{"formula": "Hg₃Sr", "sg": "P6₃/mmc, #194", "xc": "optB88-vdW", "density of states within about 0.4 eV of the Fermi energy [states/eV per atom]": 0.473}
{"formula": "Pd₃RhAs₈", "sg": "R-3, #148", "case": "substitutional Au impurity at the Pd site (Au_Pd), 1 out of 6", "xc": "r²SCAN", "density of states within about 0.4 eV of the Fermi energy [states/eV per atom]": 0.258}
{"formula": "Sn₃Si₇", "sg": "Imm2, #44", "case": "neutral Sn vacancy (V_Sn) (site 1 of 3), periodic cell with 30 atoms", "xc": "rev-vdW-DF2", "density of states within about 0.4 eV of the Fermi energy [states/eV per atom]": 0.119}
{"formula": "TiHf₂Te₆", "sg": "R-3, #148", "case": "neutral Cu in an interstitial position (Cuᵢ), periodic cell with 36 atoms", "xc": "BEEF-vdW", "density of states within about 0.4 eV of the Fermi energy [states/eV per atom]": 0.457}
{"formula": "SrPd4In", "sg": "F-43m", "case": "Au substituting for Pd, 1 in 16", "xc": "DFT-LDA", "density of states within about 0.4 eV of the Fermi energy [states/eV per atom]": 0.454}
{"formula": "Al₆Ni₄CoIr", "sg": "I4mm, #107", "case": "neutral Ni-on-Al antisite defect (Ni_Al) (next to 6 Al, 2 Co, 2 Ir and 4 Ni), periodic cell with 24 atoms", "xc": "TM", "density of states within about 0.4 eV of the Fermi energy [states/eV per atom]": 0.601}
{"formula": "Ru₃WTa₄", "sg": "I4/mmm, #139", "case": "substitutional Nb impurity at the Ta site (Nb_Ta), 1 out of 16", "xc": "HSE", "density of states within about 0.4 eV of the Fermi energy [states/eV per atom]": 0.577}
{"formula": "V₄C₃Si", "sg": "P6₃/mmc, #194", "xc": "GGA-PBEsol", "density of states within about 0.4 eV of the Fermi energy [states/eV per atom]": 0.618, "Hill shear modulus [GPa]": 157.9, "Young's modulus E in the Hill approximation [GPa]": 393.1, "C11 [GPa]": 446.3, "C12 [GPa]": 164.4, "C13 [GPa]": 166.4}
{"formula": "Al₄IrEuSi₂", "sg": "P4/mmm, #123", "case": "substitutional Zr impurity at the Eu site (Zr_Eu), 1 out of 4", "xc": "HISS", "density of states within about 0.4 eV of the Fermi energy [states/eV per atom]": 0.191, "spin polarization P close to the Fermi level [%]": 2.99, "total spin moment per cell [μ_B]": 20.87, "maximum local spin moment [μ_B]": 6.963}
{"formula": "Zr₃S₃Se₂Te", "sg": "P3m1, #156", "case": "substitutional P impurity at the Se site (P_Se) (site 2 of 2), 12.5% P-doped", "xc": "HISS", "density of states within about 0.4 eV of the Fermi energy [states/eV per atom]": 0.057}
{"formula": "Al₃Cu", "sg": "I4/mmm, #139", "case": "substitutional Ga impurity at the Al site (Ga_Al) (site 1 of 2), 1 out of 24", "xc": "r2SCAN+SOC", "density of states within about 0.4 eV of the Fermi energy [states/eV per atom]": 0.350}
{"formula": "Sc3CoAg2", "sg": "Cmmm", "xc": "optB86b-vdW", "density of states within about 0.4 eV of the Fermi energy [states/eV per atom]": 0.809}
{"formula": "Ga₄Pt₄La₃", "sg": "C2/m, #12", "case": "substitutional Au impurity at the Pt site (Au_Pt) (6-fold site), 1 out of 12", "xc": "r²SCAN", "density of states within about 0.4 eV of the Fermi energy [states/eV per atom]": 0.477}
{"formula": "VNb₈", "sg": "I4/mmm, #139", "case": "substitutional W impurity at the Nb site (W_Nb) (14-fold site), 6.25% W-doped", "xc": "HSE", "density of states within about 0.4 eV of the Fermi energy [states/eV per atom]": 1.109}
{"formula": "β-molybdenum diboride", "case": "substitutional Ni impurity at the Mo site (Ni_Mo), 1 out of 8", "xc": "GGA-PBEsol", "density of states within about 0.4 eV of the Fermi energy [states/eV per atom]": 0.369}
{"formula": "ScHf2Pt9", "sg": "P4/mmm", "case": "neutral O interstitial, 24-atom cell", "xc": "HSE", "density of states within about 0.4 eV of the Fermi energy [states/eV per atom]": 0.329}